Computed values

According to r²SCAN+rVV10, a surface O atom (bonded to 3 Hf, and to Al of the adsorbate; 1.3 Å below the adsorbate-free surface's top heavy atom) beside intact adsorbed AlMe2(OiPr) on hydroxylated m-HfO2(-111) with terminal and bridging OH coverages of 2.3 and 2.3 nm⁻² (adsorption density 0.76 nm⁻²) has a d_min(O–Hf) of 2.18 angstrom, a maximum O–Hf bond length of 2.24 angstrom and a d(O–Al_ads) of 1.97 angstrom.